| formula | space group | functional | calculated bandgap [eV] |
|---|---|---|---|
| BaCaSi | No. 62 | HSE06 with spin-orbit coupling | 0.67 |